First-principles data

Calculations on cinnabar (HgS) (#154) with r²SCAN + SOC yield a undoped conductivity over relaxation time (900 K) of 0.00036 ×10¹⁸ per Ω m s.

Calculations on SnCdAsP (#24) with r²SCAN + SOC (remark: The undoped crystal's own electrons and holes change the coefficient by 10 μV/K or more up to 10¹⁸ per cm³ at 600 K and up to 10¹⁹ at 900 K, and the second set's often at heavier doping and lower temperature too. Those values, of which some even have their sign reversed, hang on the gap, and on giving electrons and holes the same relaxation time. r2SCAN usually makes a gap too narrow. HSE06 gives these bands a gap of 0.75 eV) yield a undoped conductivity over relaxation time (a, 300 K) of 0.00052 ×10¹⁸ per Ω m s, a undoped conductivity over relaxation time (a, 600 K) of 0.067 ×10¹⁸ per Ω m s, a undoped conductivity over relaxation time (a, 900 K) of 0.42 ×10¹⁸ per Ω m s, a undoped conductivity over relaxation time (b, 300 K) of 0.00046 ×10¹⁸ per Ω m s, a undoped conductivity over relaxation time (b, 600 K) of 0.061 ×10¹⁸ per Ω m s and a undoped conductivity over relaxation time (b, 900 K) of 0.38 ×10¹⁸ per Ω m s.